Simulation summary

N2 Nb1 V1 (P3m1); r²SCAN; resistivity at 300 K: 86.8 μΩ cm